First-principles data

* hydroxylated monoclinic HfO2(001), with 7.6 bridging OH per nm², then modified (OH replaced by F: 0.9 per nm²), recoil ejection of HfF from the surface, kick along the outward normal to the group HfF as a whole with ligands that it shared with its neighbours, which has 5 Hf-O and 1 F-Hf bonds to the surface and whose Hf lies 1.75 Å below the highest atom, 1.06 nm² cell at 0 K, one trajectory after a recoil of 17.99 eV: r2SCAN molecular dynamics (remark: may be off, as the trajectory didn't conserve energy well) ΔE_pot(t = 13.3 fs) 2.12 eV, ΔE_pot(t = 26.8 fs) 4.17 eV, ΔE_pot(t = 41.8 fs) 6.26 eV, ΔE_pot(t = 58.3 fs) 8.39 eV, ΔE_pot(t = 79.3 fs) 10.74 eV, ΔE_pot(t = 104.8 fs) 11.26 eV